DFT results

C$_{18}$H$_{10}$Cl$_{2}$O$_{2}$Se$_{2}$ in P2$_{1}$/c, No. 14 was studied in LDA (remark: doubtful: it includes the strain energy of another functional's geometry), where its formation energy from the elements equals -0.09 eV per atom.
Within LDA, PtAuSb$_{2}$ in P$\bar{3}$m1, No. 164 is found to have a density of states N(E) averaged over approximately E$_{F}$ ± 0.2 eV of 0.430 states/eV per atom, an avg. Fermi velocity v$_{F}$ of 6.805 10⁵ m/s, a Voigt–Reuss–Hill shear modulus of 22.70 GPa, a Hill-averaged Young's modulus of 63.97 GPa, a C11 of 144.8 GPa and a C12 of 109.0 GPa.
Within MACE-MPA-0 (machine-learned potential), Sr$_{3}$Cu$_{2}$O$_{5}$ in Immm, No. 71 (remark: without LO-TO splitting) is found to have a highest Γ-point phonon frequency of 476 cm⁻¹.
Within mTASK, Li$_{2}$PbF$_{6}$ in P321, No. 150 is found to have a theoretical direct band gap of 5.286 eV.
Y$_{4}$PdAu$_{2}$Zn in R$\bar{3}$m, No. 166 (+2% uniaxial strain along [11-20], other dimensions held) was studied in r2SCAN, where its density of states N(E) averaged over approximately E$_{F}$ ± 0.2 eV equals 0.542 states/eV per atom, its energy relative to the unstrained structure equals 3.614 meV per atom and its stress along the uniaxial loading direction (positive for tension) equals 2.498 GPa.
Within LDA, In$_{3}$GaAs$_{2}$Sb$_{2}$ in Pmm2, No. 25 (remark: without LO-TO splitting) is found to have a highest Γ-point phonon frequency of 229 cm⁻¹.
Sr$_{2}$SnH$_{8}$ in C2/m, No. 12 (+1% biaxial strain in the (001) plane) was studied in HSE06, where its theoretical direct band gap equals 3.525 eV, its energy relative to the unstrained structure equals 0.408 meV per atom and its ⟨σ$_{∥}$⟩ (tension positive) equals 0.579 GPa.
AgCu$_{2}$In$_{4}$ in R$\bar{3}$m, No. 166 was studied in r2SCAN, where its formation energy from the elements equals -0.03 eV per atom.
Within PBEsol, SnSi$_{5}$ in P2/c, No. 13 (remark: without LO-TO splitting) is found to have a highest Γ-point phonon frequency of 489 cm⁻¹.
BeMnO2 in I-42d was studied in PET-OMat-S (machine-learned potential) (remark: not the ground state), where its compression modulus equals 148 GPa.
MgB$_{2}$O$_{4}$ in I4/m, No. 87 was studied in r2SCAN (remark: doubtful), where its hole eff. mass (directional harmonic avg.) equals 4.821 m_e.
Within r2SCAN, SnGe$_{5}$Se$_{5}$Te in P2/m, No. 10 (at 2 GPa) is found to have a maximum distance from Te to its first-shell neighbors of 2.892 Å and a (V − V$_{0}$)/V$_{0}$ of -3.186 %.
Within r2SCAN, MnZnF4 in P21212 is found to have a theoretical energy gap of 2.01 eV.
Within r2SCAN, Nd2InGa in P4/mmm (on the lattice of La2InGa) (remark: doubtful) is found to have a density of states N(E) averaged over approximately E$_{F}$ ± 0.2 eV of 3.055 states/eV per atom and an avg. Fermi velocity v$_{F}$ of 1.047 10⁵ m/s.
La$_{3}$RuSn in Pm$\bar{3}$m, No. 221 was studied in SOGGA, where its average volume per atom equals 30.5 Å³/atom.
Within r2SCAN, Hg$_{2}$Sn$_{2}$P$_{3}$Sb in C2, No. 5 is found to have an average distance from the Hg site to its 4 nearest neighbors of 2.634 Å.